First-principles data

trigonal BaPbBO3Br in P3, (0001) plane strained biaxially by -1.2% / r2SCAN-L / ΔE vs. the undeformed cell: 1.879 meV atom⁻¹ / average in-plane normal stress (+ tensile, − compressive): -0.998 GPa